DFT results

Compound & Space group & Method & CIELAB lightness L* & a* coordinate in CIELAB color space & b* coordinate in CIELAB colour space & C* \\
\hline
Ni5PtAl6 & Cmmm & r2SCAN & 68 & -1 & -10 & 10 \\